Computed values

tetragonal CdSiN2 [I-42d], (001) plane strained biaxially by +1.2% / DFT (r2SCAN) (remark: without LO-TO splitting) / highest zone-center phonon: 915 cm⁻¹
triclinic SnZnLi2S3Se [P1] / DFT (r2SCAN) (remark: without LO-TO splitting) / highest zone-center phonon: 371 cm⁻¹
tetragonal In2AuTi [P4/mmm], -3.6% uniaxial deformation along [001] / DFT (PBEsol) (remark: without LO-TO splitting) / highest zone-center phonon: 232 cm⁻¹
cubic InZnScY [F-43m] / DFT (PBEsol) (remark: without LO-TO splitting) / highest zone-center phonon: 185 cm⁻¹
rhombohedral Al8Ti3Y [R3m] / DFT (PBEsol) (remark: without LO-TO splitting) / highest zone-center phonon: 521 cm⁻¹
V2H [C222] / hybrid DFT (HSE06) (remark: without LO-TO splitting) / highest zone-center phonon: 1598 cm⁻¹
rhombohedral ordered GaAs0.8Sb0.2 [R3m], under 1.5 GPa pressure / DFT (r2SCAN) (remark: without LO-TO splitting) / highest zone-center phonon: 280 cm⁻¹
MnAu2Ga [Fm-3m] / PET-OMat-S (machine-learned potential) (remark: without LO-TO splitting) / highest zone-center phonon: 157 cm⁻¹
tetragonal zinc tantalate [P42/mnm], +3% uniaxial deformation along [001] / DFT (r2SCAN) (remark: without LO-TO splitting) / highest zone-center phonon: 890 cm⁻¹
tetragonal Co4MoTi5 [P4/mmm], +1.5% biaxial strain parallel to (110), zero out-of-plane strain / MACE-MPA-0 (machine-learned potential) (remark: without LO-TO splitting) / highest zone-center phonon: 300 cm⁻¹
tetragonal ordered Al0.8Ga0.2 [I4/m], lattice parameters set to Al4Si values / DFT (PBEsol) (remark: without LO-TO splitting) / highest zone-center phonon: 316 cm⁻¹
cubic Os2TiGe [Fm-3m] / DFT (PBEsol) (remark: without LO-TO splitting) / highest zone-center phonon: 254 cm⁻¹